Calculated properties

Crystal	Symmetry	Method	Result
F-43m InP(110) on Fm-3m LiF(100)	-	r²SCAN+rVV10 with HSE06 band edges	valence band step from the substrate to the film 4.70 eV; conduction band step from the substrate to the film -5.77 eV
HfSnO$_4$	P2/c	r2SCAN	mass per unit volume 8.27 g cm⁻³; E$_{compound}$ − E$_{competing}$ phases 29 meV atom⁻¹; cohesive energy of the solid 6.30 eV atom⁻¹